At the r²SCAN level, B1 La1 O6 W1 in P21, #4 (remark: signs depend on the cell's orientation) shows a second-harmonic coefficient (d16) of 1.33 pm/V, a second-harmonic coefficient (d23) of 0.70 pm/V, a second-harmonic coefficient (d14) of -0.40 pm/V and a second-harmonic coefficient (d22) of -0.22 pm/V.